{"formula": "LiNdGeO4", "sg": "Pbcn, No. 60", "xc": "r²SCAN", "square root of the a-axis mean-square displacement of Ge at 298 K [Å]": 0.056, "rms displacement of Ge along the b axis at 298 K [Å]": 0.065, "root mean square atomic displacement (Ge, ∥ c, 298 K) [Å]": 0.064, "square root of the a-axis mean-square displacement of O at 298 K [Å]": 0.081, "rms displacement of O along the b axis at 298 K [Å]": 0.086, "root mean square atomic displacement (O, ∥ c, 298 K) [Å]": 0.080}
{"formula": "CrGeNbO6", "sg": "P42nm", "case": "at 300 K", "xc": "r2SCAN+U", "lattice thermal conductivity κ_L in the a direction [W/(m·K)]": 14, "b-axis lattice thermal conductivity [W/(m·K)]": 14, "lattice thermal conductivity κ_l in the c direction [W/(m·K)]": 14}
{"formula": "Ba2MnNbO6", "sg": "C2/c, No. 15", "case": "at 300 K", "xc": "r2SCAN+U", "phonon frequency below which 50% of the heat is carried [cm⁻¹]": 59, "phonon frequency below which 90% of the heat is carried [cm⁻¹]": 207}
{"formula": "monoclinic cobalt monogermanide", "case": "at 300 K", "xc": "r²SCAN", "remark": "metallic, and in good metals electrons carry most of the heat; the lattice part leaves out scattering by electrons, so may be too high", "electronic thermal conductivity κ_e at room temperature estimated using the Wiedemann-Franz law [W/(m·K)]": 49, "lattice thermal conductivity κ_L in the a direction [W/(m·K)]": 3.5, "b-axis lattice thermal conductivity [W/(m·K)]": 5.4, "lattice thermal conductivity κ_l in the c direction [W/(m·K)]": 4.9}